First-principles data

- FeIrSc4 (C2/c, monoclinic): r2SCAN mean Bader charge on scandium atoms 1.33 e, mean Bader charge on iron atoms -2.11 e, mean Bader charge on iridium atoms -3.21 e
- Bi2CuTi6 (P-62m, hexagonal): r2SCAN magnetization M 0.00 Bohr magnetons per atom
- FeCm4OS6 (P63mc, hexagonal): r2SCAN computed electronic band gap 0.70 eV
- Mn2SbSe6Tl2 (C2/m, monoclinic): r²SCAN+rVV10 ΔE_f -0.54 eV/atom
- tribarium tungstate (P21/c, monoclinic): r2SCAN ΔE_hull 27 meV per atom, E_coh 6.03 eV/atom, mass per unit volume 6.77 g/cm^3, formation energy with SOC -2.908 eV/atom
- Ir9Nb2Rh (P4/mmm, tetragonal): r2SCAN interband ε_2 averaged over 800–2500 nm 63
- I2NpS2 (C2/m, monoclinic): r²SCAN+rVV10 mean Bader basin volume V_Bader of Np 19.7 Å3, mean Bader basin volume V_Bader of S 27.7 Å3, mean Bader basin volume V_Bader of I 46.1 Å3
- Au3GaIn4Sr2 (P-4m2, tetragonal): r2SCAN ρ × λ (worst axis) 28.7 ×10⁻¹⁶ Ω m²
- HoRbS2 (R-3m, rhombohedral): r²SCAN+rVV10 shear modulus of elasticity 31.4 GPa, Young modulus 78.0 GPa, Poisson's ratio σ 0.24, mass per unit volume 4.92 g/cm^3, hydrostatic bulk modulus 50.2 GPa, A^U 0.60
- MgO5Pb2 (Cmcm, orthorhombic): HSE06 computed smallest direct gap 1.76 eV, computed E_g (with SOC) 1.46 eV, computed min. direct gap (incl. SOC) 1.77 eV
- Na2NpO6V (C2/m, monoclinic): r2SCAN cell volume per atom 12.0 Å3/atom
- Fe3V13 (Amm2, orthorhombic): r2SCAN first-neighbor distance r(V–Fe) 2.50 Å, NN V–V separation 2.52 Å